Computed values

InGaZnO4 (amorphous, low density, 5.53 g/cm³), O atom (bonded to 1 Ga and 3 Zn; 2.89 Å from the defect) at an O vacancy holding one H (charge -1; as H on metal; the missing O was bonded to 1 In, 1 Ga and 1 Zn; nearest metals Zn at 1.8 Å, In at 2.4 Å, Ga at 2.8 Å, In at 2.9 Å and Zn at 3.0 Å) by DFT-r2SCAN (remark: such values missed their lab check; a learned potential made the glass; metals trap two of the electrons, and in HSE06 such forms are almost never as stable as charge +1; includes a lasting rearrangement of the glass; the sign means little, as η is near 1) → quadrupole coupling C_Q of ¹⁷O -1.93 MHz, field-gradient asymmetry η 0.97